Al4Ni3Ru2Ti (P4mm)
functional: DFT (PBEsol)
bulk modulus: 189 GPa

Co2Fe5Mn (Cmm2)
functional: MACE-MPA-0 (machine-learned potential)
bulk modulus: 168 GPa

NiFeTi4 (P4/mmm)
functional: DFT (PBEsol)
bulk modulus: 160 GPa

Zr4NiS8 (C2/m)
functional: DFT (r2SCAN)
bulk modulus: 65 GPa